Calculated properties

formula; symmetry; case; theory; remark; result
amorphous In-Ga-Zn oxide (In:Ga:Zn = 10:1:1); -; O vacancy holding two H (charge +2); r2SCAN; "not checked against measurements; a learned potential made the glass; without the cell's charged background, about 0.2 eV higher per unit of positive charge; with the core hole its sign may differ"; "initial-state O 1s binding-energy shift (averaged over the O other than a hydroxyl's within 4 Å of the defect, relative to the same atoms without it, mean over 4 sites) 0.17 eV; initial-state O 1s binding-energy shift (averaged over the O other than a hydroxyl's within 4 Å of the defect, relative to the same atoms without it, lowest of 4 sites) 0.11 eV; initial-state O 1s binding-energy shift (averaged over the O other than a hydroxyl's within 4 Å of the defect, relative to the same atoms without it, highest of 4 sites) 0.21 eV"
Si(100)-(2×1), with one H on each dimer atom; -; reaction Si-H* + HfCp(NMe2)3 → Si-Hf(C5H5)(NMe2)2* + HNMe2 (HfCp(NMe2)3 = (cyclopentadienyl)tris(dimethylamido)hafnium), 1.18 nm² cell; ωB97M-V//r²SCAN+rVV10; r2SCAN+rVV10 missed its lab check on barriers; "activation barrier (from the adsorbed state) 0.78 eV; transition-state energy (relative to the separated reactants) -0.03 eV"
pristine (0001) facet of Co; -; ordered monolayer of the phosphonic acid C4H11O3P (R-PO(OH)2 → RPO3H* + ½ H2, R = butyl), 3.17 molecules per nm², 1 per cell; BEEF-vdW on rev-vdW-DF2 geometries; "this kind of calculation missed its lab check; such changes were mostly too negative"; change in work function on coating -1.80 eV
gas-phase dissociative electron attachment e⁻ + GaCl2(OSiMe3) → GaCl2⁻ + OSiMe3; -; -; r²SCAN-D4//ωB97X-D3(BJ); not checked against measurements; thermochemical threshold energy at 0 K 1.27 eV
amorphous 4:2:3 indium-gallium-zinc oxide; -; "O atom (bonded to 3 In and 1 Ga; to 2 In and 1 Ga without the defect; 2.86 Å from the defect) at interstitial H (charge -1; as H on metal; nearest metals In at 1.8 Å, In at 2.0 Å, Ga at 2.8 Å, Zn at 3.3 Å and Zn at 3.4 Å)"; LAK on r²SCAN geometries; "such values missed their lab check; a learned potential made the glass; usually not the lowest form at this charge; includes a lasting rearrangement of the glass"; quadrupole coupling C_Q of ¹⁷O 2.96 MHz
amorphous SiO2 bearing 4.1 OH groups per square nanometer; -; "C atom (in C7H6O; bonded to 3 C) of reacted benzaldehyde (inserted into a surface Si-O bond), coverage 0.69 per nm²"; r²SCAN ΔSCF on r²SCAN+rVV10 geometries; "not checked against measurements; one small patch, and a learned potential made the glass; the surface is metastable, as it has a lower form; other products may be lower"; "core-level C 1s binding-energy shift (relative to C bonded to 3 C in gaseous benzaldehyde) -0.52 eV; initial-state part of the C 1s shift (relative to C bonded to 3 C in gaseous benzaldehyde) 0.32 eV; final-state (screening) part of the C 1s shift (relative to C bonded to 3 C in gaseous benzaldehyde) -0.84 eV"
Ti substituting for Al at the Σ3 (112)[1-10] symmetric tilt grain boundary in CsCl-type NiAl; -; 1.24 solute atoms per nm²; r2SCAN; not checked against measurements; segregation energy from the same sort of site in bulk NiAl (negative if bound) (most stable site) -0.06 eV
glassy InGaZnO4; -; "Zn atom (neighbours O at 1.93, 1.94, 2.04 and 2.08 Å; nearest metal Zn at 2.90 Å; 2.61 Å from the defect) at interstitial H (charge +1; as a hydroxyl; nearest metals Zn at 2.3 Å, Ga at 2.5 Å, Zn at 2.6 Å, Ga at 2.7 Å and Zn at 3.4 Å)"; r²SCAN ΔSCF; "not checked against measurements; a learned potential made the glass; without the cell's charged background, about 0.2 eV higher per unit of positive charge"; core-level Zn 2p binding-energy shift (relative to its element's mean in the defect-free film) 0.41 eV
pair of neutral Na and Fe atoms in vacuum; -; lowest electronic state found, head-on collision, by centre-of-mass energy; scalar-relativistic PBE0; not checked against measurements; "distance of closest approach (at 1000 eV) 0.4151 Å; distance of closest approach (at 3000 eV) 0.2696 Å"
glassy Ga2O3; -; "O atom (bonded to 3 Ga; 2.53 Å from the defect) at an O vacancy holding one H (charge -1; as H on metal; the missing O was bonded to 3 Ga; nearest metals Ga at 1.1 Å, Ga at 1.6 Å, Ga at 2.5 Å, Ga at 3.1 Å and Ga at 3.4 Å)"; HSE06 on r²SCAN geometries; "such values missed their lab check; a learned potential made the glass; metals trap two of the electrons, and in HSE06 such forms are almost never as stable as charge +1"; quadrupole coupling C_Q of ¹⁷O 5.67 MHz
Hf(OMe)4 adsorbed on Mo(110), with half a layer of O in threefold hollows (2×1); -; coverage 0.89 per nm², intact; r²SCAN+rVV10; "not checked against measurements; counts from the monomer, though the vapour can be largely dimers"; adsorption energy (negative if bound) -2.85 eV
amorphous Ga-Zn oxide (Ga:Zn = 1:1); -; "Zn atom (bonded to 4 O; 2.44 Å from the defect) at interstitial H (charge +1; as a hydroxyl; nearest metals Zn at 2.3 Å, Zn at 2.4 Å, Zn at 2.5 Å, Zn at 2.8 Å and Zn at 3.2 Å)"; r2SCAN; "such values missed their lab check; a learned potential made the glass"; "quadrupole coupling C_Q of ⁶⁷Zn 27.2 MHz; field-gradient asymmetry η 0.43"
pair of neutral Co and Zr atoms in vacuum; -; lowest electronic state found, classical scattering by the repulsive part of the potential, Co striking Zr at rest, by laboratory energy; scalar-relativistic r²SCAN; not checked against measurements; "nuclear stopping cross section (at 165 eV) 278 eV Å²; nuclear stopping cross section (at 494 eV) 547 eV Å²; nuclear stopping cross section (at 1646 eV) 1060 eV Å²; nuclear stopping cross section (at 4938 eV) 1670 eV Å²"
single H substituting for one O in amorphous In–Ga oxide of composition In:Ga = 1:1; -; charge 0, with H bonded to Ga at 1.64 Å, In at 2.14 Å, and 2.49 Å from the nearest O; r2SCAN; a learned potential made the glass; Bader charge of H -0.49 e
gas-phase dissociation SiF3(NEtMe) → SiF3 + NEtMe; -; -; B2GP-PLYP-D3(BJ)//ωB97X-D3(BJ); not checked against measurements; bond dissociation energy at 0 K 4.49 eV
gas-phase reaction WF4Cl2 → WF3Cl2 + F; -; -; PBE0-D3(BJ); -; "W-F distance to the leaving ligand in the reactant 1.836 Å; total Wiberg-Mayer bond order to the leaving ligand 0.82; relaxed force constant of the bond that breaks 489 N/m; Bader charge on the leaving ligand in the reactant -0.60 e; electronic dissociation energy to unrelaxed fragments 515 kJ/mol"
W; Im-3m; off-center N on W's site; r²SCAN + defect scattering theory; spin-orbit coupling would change it; residual resistivity in the dilute limit 12.4 μΩ cm per at.%
(V, N) co-doped rutile TiO2 with 2 V replacing Ti and 2 N replacing O in 8 formula units; -; lowest arrangement found, stress-free, space group P1, the ideal rutile cell's axes a ≤ b; LDA; the same calculation in PBEsol on the r2SCAN+rVV10 structure missed its lab check; "optical permittivity along a 8.30; optical permittivity along b 8.16; optical permittivity along c 9.34"
gas-phase reaction Fe(acac)3 + NH3 → Fe(NH2)(acac)2 + Hacac; -; acac: acetylacetonato; r²SCAN-D4//PBE0-D3(BJ); "not checked against measurements; the saddle lies below the separated products; a ground state's spin is unsure; a lower saddle may have been missed; the barrier from the reactants' complex may be much higher"; activation enthalpy at 298 K (one step, from separated reactants) 68.5 kJ/mol
amorphous Al2O3 surface bearing 7.2 OH groups per nm²; -; "WF6 adsorbed on a full inhibitor layer of aniline (bound by aniline + OH* → C6H6N* + H2O; 4.5 per nm²), 1.11 nm² cell, gas at 10 Pa"; transition-state theory on HSE06-D3(BJ)//r²SCAN+rVV10; "not checked against measurements; one patch of a glass that a learned potential made; the slab has a lower form; with estimated vibrations"; log10 of the equilibrium fractional coverage by the intact molecule, ignoring reactions (400 °C) -10.3
Al2O3 on In3GaZn2O8 (both amorphous); -; "In atom (bonded to 5 O at 2.01 to 2.30 Å; 6.2 Å into the amorphous In3GaZn2O8 from the interface) in a stack"; HSE06 ΔSCF; "atoms' shifts narrowly missed their lab check; one small model of the interface"; core-level In 3d binding-energy shift (relative to the mean line inside the amorphous In3GaZn2O8) 0.21 eV
β-Si3N4(0001) surface terminated with 6.0 OH nm⁻² and 6.0 NH nm⁻²; -; reaction O-H* + Hf(OiPr)4 → O-Hf(OiPr)3* + iPrOH (Hf(OiPr)4 = tetraisopropoxohafnium), 1.50 nm² cell, gas at 10 Pa; transition-state theory on r²SCAN+rVV10; "not checked against measurements; the slab has a lower form"; "Arrhenius activation energy of desorption of the gaseous product (250 °C) 0.83 eV; log10 of the prefactor of desorption of the gaseous product in s⁻¹ (250 °C) 18.6; log10 of the rate constant of desorption of the gaseous product in s⁻¹ (250 °C) 10.6"
gaseous diethylzinc (ZnEt2); -; Zn atom (bonded to 2 C), isolated molecule; r²SCAN on r²SCAN+rVV10 geometries; -; "Bader charge of Zn (ground state) 0.75 e; Bader charge of Zn (with the core hole, counting its charge) 1.30 e"
single Mo atom on freestanding monolayer h-BN with a single B vacancy whose 3 rim atoms are exchanged for O; -; where it lands; r²SCAN+rVV10; this method missed its lab check; distance from the sheet's mid-plane 2.54 Å